Simulation summary

When Cd₂GeP₄ (space group Pnma) is calculated with r2SCAN, the cell volume per atom is 21.9 A^3/atom. We ran r²SCAN+rVV10 on NaTl₂ScCl₆ (sodium thallium scandium chloride) (space group P2₁/c) and found that its E(VB) − E(VB−1) is 0.00 eV.